Simulation summary

| Crystal | Theory | Remark | ΔHr(T = 298 K) [kJ mol⁻¹] |
|---|---|---|---|
| gas-phase reaction between OsO4 and H2 yielding the addition product OsH(O)3(OH) | CCSD(T)//ωB97X-D3(BJ) | not checked against measurements; a species has a lower, rearranged form | 62.6 |